formula  symmetry  system  method  remark  volume [Å³ per atom]
tetragonal LiFe2ZnAs2  P4mm, no. 99  -  GGA-PBEsol  -  14
monoclinic Y2Cl3Br3  Pm, no. 6  -  GGA-PBEsol  -  28
rhombohedral Sc2In2Al3N7  R3m, no. 160  -3% biaxial strain parallel to (0001)  GGA-PBEsol  -  10
orthorhombic Mn2FeCo  Pmm2, no. 25  under uniaxial strain of +2% in the [001] direction  GGA-PBEsol  doubtful  10